| crystal | case | method | remark | isotropic part of the ⁷⁷Se hyperfine interaction [MHz] | ⁷⁷Se anisotropic HFCC A_dip (A∥ = A_iso + 2A_dip) [MHz] |
|---|---|---|---|---|---|
| diamond cubic Si | Se_Si-Sn_Si associate, charge +1, spin 1/2, about C3v symmetry, nucleus: Se with 3 Si at 2.51 Å and 1 Sn at 2.71 Å, part of the defect, 2.51 Å from the atom with the most spin | DD-PBE0 on HSE06 geometries | probably depends on the cell's size; the isotropic part lacks core polarization | 1513 | 5.38 |